{"formula": "BaSc2Si3O10", "sg": "P21/m", "xc": "r²SCAN", "r.m.s. amplitude of vibration of barium parallel to the a axis at 298 K [Å]": 0.086, "root-mean-square displacement of barium atoms along b at 298 K [Å]": 0.089, "rms displacement of Ba along c at 298 K [Å]": 0.075, "r.m.s. amplitude of vibration of scandium parallel to the a axis at 298 K [Å]": 0.070, "root-mean-square displacement of scandium atoms along b at 298 K [Å]": 0.068, "rms displacement of Sc along c at 298 K [Å]": 0.065}
{"formula": "double perovskite Sr2DySbO6", "xc": "r²SCAN", "r.m.s. amplitude of vibration of antimony parallel to the a axis at 298 K [Å]": 0.052, "root-mean-square displacement of antimony atoms along b at 298 K [Å]": 0.052, "rms displacement of Sb along c at 298 K [Å]": 0.051, "r.m.s. amplitude of vibration of oxygen parallel to the a axis at 298 K [Å]": 0.087, "root-mean-square displacement of oxygen atoms along b at 298 K [Å]": 0.091, "rms displacement of O along c at 298 K [Å]": 0.089}
{"formula": "Ag2CdSnTe3S", "sg": "Cm", "xc": "r2SCAN+rVV10", "r.m.s. amplitude of vibration of tin parallel to the a axis at 298 K [Å]": 0.129, "root-mean-square displacement of tin atoms along b at 298 K [Å]": 0.122, "rms displacement of Sn along c at 298 K [Å]": 0.129, "r.m.s. amplitude of vibration of tellurium parallel to the a axis at 298 K [Å]": 0.164, "root-mean-square displacement of tellurium atoms along b at 298 K [Å]": 0.141, "rms displacement of Te along c at 298 K [Å]": 0.152}
{"formula": "CaFeSn2O6", "sg": "P42/nmc", "xc": "r2SCAN+U", "rms displacement of Ca along c at 298 K [Å]": 0.068, "root mean square atomic displacement (Ca, ⊥ c, 298 K) [Å]": 0.104, "rms displacement of Fe along c at 298 K [Å]": 0.086, "root mean square atomic displacement (Fe, ⊥ c, 298 K) [Å]": 0.077, "rms displacement of Sn along c at 298 K [Å]": 0.056, "root mean square atomic displacement (Sn, ⊥ c, 298 K) [Å]": 0.055}
{"formula": "MgCdSn2As4", "sg": "I-4", "xc": "r2SCAN+rVV10", "rms displacement of Mg along c at 298 K [Å]": 0.128, "root mean square atomic displacement (Mg, ⊥ c, 298 K) [Å]": 0.124, "rms displacement of Cd along c at 298 K [Å]": 0.137, "root mean square atomic displacement (Cd, ⊥ c, 298 K) [Å]": 0.131, "rms displacement of Sn along c at 298 K [Å]": 0.103, "root mean square atomic displacement (Sn, ⊥ c, 298 K) [Å]": 0.108}
{"formula": "inverse spinel copper cobaltite", "sg": "Imma", "xc": "r2SCAN+U", "r.m.s. amplitude of vibration of oxygen parallel to the a axis at 298 K [Å]": 0.066, "root-mean-square displacement of oxygen atoms along b at 298 K [Å]": 0.068, "rms displacement of O along c at 298 K [Å]": 0.067}
{"formula": "Lu2Ti2O7", "sg": "C2/m", "xc": "r²SCAN", "r.m.s. amplitude of vibration of lutetium parallel to the a axis at 298 K [Å]": 0.070, "root-mean-square displacement of lutetium atoms along b at 298 K [Å]": 0.077, "rms displacement of Lu along c at 298 K [Å]": 0.079, "r.m.s. amplitude of vibration of titanium parallel to the a axis at 298 K [Å]": 0.081, "root-mean-square displacement of titanium atoms along b at 298 K [Å]": 0.082, "rms displacement of Ti along c at 298 K [Å]": 0.072}
{"formula": "copper selenate", "sg": "P21/m", "xc": "r²SCAN", "r.m.s. amplitude of vibration of copper parallel to the a axis at 298 K [Å]": 0.082, "root-mean-square displacement of copper atoms along b at 298 K [Å]": 0.090, "rms displacement of Cu along c at 298 K [Å]": 0.104, "r.m.s. amplitude of vibration of selenium parallel to the a axis at 298 K [Å]": 0.071, "root-mean-square displacement of selenium atoms along b at 298 K [Å]": 0.086, "rms displacement of Se along c at 298 K [Å]": 0.081}
{"formula": "NiInF6", "sg": "P-1", "xc": "r2SCAN+U", "r.m.s. amplitude of vibration of fluorine parallel to the a axis at 298 K [Å]": 0.111, "root-mean-square displacement of fluorine atoms along b at 298 K [Å]": 0.114, "rms displacement of F along c at 298 K [Å]": 0.115}
{"formula": "BiPtAlO6", "sg": "P-31c", "xc": "r²SCAN", "rms displacement of Bi along c at 298 K [Å]": 0.051, "root mean square atomic displacement (Bi, ⊥ c, 298 K) [Å]": 0.053, "rms displacement of Pt along c at 298 K [Å]": 0.052, "root mean square atomic displacement (Pt, ⊥ c, 298 K) [Å]": 0.045, "rms displacement of Al along c at 298 K [Å]": 0.068, "root mean square atomic displacement (Al, ⊥ c, 298 K) [Å]": 0.057}
{"formula": "RaPH", "sg": "R3m", "xc": "r2SCAN+rVV10", "rms displacement of Ra along c at 298 K [Å]": 0.119, "root mean square atomic displacement (Ra, ⊥ c, 298 K) [Å]": 0.117, "rms displacement of P along c at 298 K [Å]": 0.124, "root mean square atomic displacement (P, ⊥ c, 298 K) [Å]": 0.125, "rms displacement of H along c at 298 K [Å]": 0.150, "root mean square atomic displacement (H, ⊥ c, 298 K) [Å]": 0.226}
{"formula": "α-zirconium", "xc": "r²SCAN", "rms displacement of Zr along c at 298 K [Å]": 0.084, "root mean square atomic displacement (Zr, ⊥ c, 298 K) [Å]": 0.089}
{"formula": "Na2Gd2MgSi4O12F2", "sg": "P21/c", "xc": "r²SCAN", "r.m.s. amplitude of vibration of magnesium parallel to the a axis at 298 K [Å]": 0.073, "root-mean-square displacement of magnesium atoms along b at 298 K [Å]": 0.072, "rms displacement of Mg along c at 298 K [Å]": 0.084, "r.m.s. amplitude of vibration of silicon parallel to the a axis at 298 K [Å]": 0.069, "root-mean-square displacement of silicon atoms along b at 298 K [Å]": 0.068, "rms displacement of Si along c at 298 K [Å]": 0.063}
{"formula": "CaMg2P2", "sg": "P-3m1", "xc": "r²SCAN", "rms displacement of Ca along c at 298 K [Å]": 0.091, "root mean square atomic displacement (Ca, ⊥ c, 298 K) [Å]": 0.095, "rms displacement of Mg along c at 298 K [Å]": 0.092, "root mean square atomic displacement (Mg, ⊥ c, 298 K) [Å]": 0.090, "rms displacement of P along c at 298 K [Å]": 0.084, "root mean square atomic displacement (P, ⊥ c, 298 K) [Å]": 0.081}
{"formula": "calcium borohydride diammoniate", "sg": "Pbcn", "xc": "r2SCAN+rVV10", "r.m.s. amplitude of vibration of nitrogen parallel to the a axis at 298 K [Å]": 0.166, "root-mean-square displacement of nitrogen atoms along b at 298 K [Å]": 0.176, "rms displacement of N along c at 298 K [Å]": 0.149, "r.m.s. amplitude of vibration of hydrogen parallel to the a axis at 298 K [Å]": 0.256, "root-mean-square displacement of hydrogen atoms along b at 298 K [Å]": 0.268, "rms displacement of H along c at 298 K [Å]": 0.247}
{"formula": "BaSr2MgSi2O8", "sg": "P-3m1", "xc": "r²SCAN", "rms displacement of Ba along c at 298 K [Å]": 0.066, "root mean square atomic displacement (Ba, ⊥ c, 298 K) [Å]": 0.106, "rms displacement of Sr along c at 298 K [Å]": 0.068, "root mean square atomic displacement (Sr, ⊥ c, 298 K) [Å]": 0.082, "rms displacement of Mg along c at 298 K [Å]": 0.072, "root mean square atomic displacement (Mg, ⊥ c, 298 K) [Å]": 0.069}